Calculated properties

orthorhombic AlHoO3, (001) slab; r²SCAN; surface energy: 1.89 J/m²
AuCa3 in Pnma, #62, (021) slab; r2SCAN+rVV10; surface energy: 0.67 J/m²
CaBiO3 in P21/c, (10-2) surface; r2SCAN+rVV10; surface energy: 0.97 J/m²
ZnNdCsTe3 in Cmcm, #63, (011) slab; r2SCAN+rVV10; surface energy: 0.40 J/m²
YNaS2 in R-3m, #166, (10-17) slab; r2SCAN+rVV10; surface energy: 0.68 J/m²
DyKSe4 in P4/nbm, #125, (001) slab; r2SCAN+rVV10; surface energy: 0.47 J/m²
HgMg2F6 in P-31m, #162, (11-20) slab; r²SCAN; surface energy: 0.70 J/m²
MnMg3O4 in Cmmm, #65, (021) slab; r2SCAN+U; surface energy: 0.97 J/m²
YTaN2 in Pnma, (111) surface; r²SCAN; surface energy: 1.77 J/m²
GaAg2TlSe4 in I-4, #82, (102) slab; r2SCAN+rVV10; surface energy: 0.46 J/m²
Sr2ScGaO5 in Ima2, (010) surface; r²SCAN (remark: may be polar); surface energy: 2.16 J/m²
In4Sb3Se in I4/mmm, #139, (100) slab; r2SCAN+rVV10; surface energy: 0.48 J/m²
VCu3Se4 in P-43m, #215, (100) slab; r²SCAN; surface energy: 0.49 J/m²
GaCoMn in I4mm, #107, (103) slab; r²SCAN; surface energy: 1.76 J/m²
Zn4CdSe4S in Imm2, #44, (010) slab; r²SCAN; surface energy: 0.40 J/m²
In3ScN4 in Cm, #8, (31-3) slab; r²SCAN; surface energy: 1.55 J/m²